Simulation summary

Within optB88-vdW//rev-vdW-DF2, the reaction Rh(C2H4)2(acac)* + H* → Rh(C2H4)2* + Hacac* on Rh(100) (Hacac: acetylacetone (enol), acac: acetylacetonate) (remark: the same calculation in rev-vdW-DF2 missed its lab check; the saddle is only one stage's, and another may be higher; DFT didn't follow the whole path) is found to have an activation barrier with respect to the separately adsorbed reactants of 1.17 eV. the surface reaction RuCl4(ads) + Al(ads) → RuCl3(ads) + AlCl(ads) on Ru(0001) bearing 13.8 preadsorbed Al per nm² (simulation cell of 1.02 nm² in the surface plane) was studied in RPBE//rev-vdW-DF2 (remark: the surface itself rearranges; the barrier may be too low, as DFT didn't follow the whole path), where its activation barrier with respect to the separately adsorbed reactants equals 0.95 eV and its difference in gas-referenced transition-state energy between the covered and clean surfaces (covered − clean) equals 0.45 eV.